| Compound | Space group | Theory | B$_{0}$ [GPa] |
|---|---|---|---|
| monoclinic BeSiAsP | Cc, no. 9 | r2SCAN meta-GGA | 92 |